amorphous InGaZnO4, In atom (neighbours O at 2.10, 2.14, 2.19, 2.21 and 2.25 Å; nearest metal In at 3.23 Å; 4.96 Å from the defect) at an O vacancy (charge +1; the missing O was bonded to 1 In, 1 Ga and 2 Zn; nearest metals Ga at 1.9 Å, Zn at 2.2 Å, Zn at 2.3 Å, In at 2.5 Å and Zn at 3.3 Å)
functional: LAK on r²SCAN geometries
remark: a learned potential made the glass; it may ionize in a larger cell; this form is never the stable one in HSE06
net s spin on the atom (in its PAW sphere): 0.008 electrons
net p spin on the atom (in its PAW sphere): 0.002 electrons
net d spin on the atom (in its PAW sphere): 0.000 electrons

amorphous In-Ga-Zn-O (In:Ga:Zn = 1:3:2), H atom (neighbours Zn at 1.68 Å (which has 3 O), Ga at 1.73 Å (3 O); nearest O at 2.58 and 2.83 Å) at an O vacancy holding one H (charge 0; as H on metal; the missing O was bonded to 2 Ga and 1 Zn; nearest metals Ga at 1.6 Å, Ga at 1.9 Å, Zn at 2.2 Å, Ga at 3.2 Å and Ga at 3.3 Å)
functional: HSE06 on r²SCAN geometries
remark: a learned potential made the glass; this form is never the stable one in HSE06
net s spin on the atom (in its PAW sphere): 0.056 electrons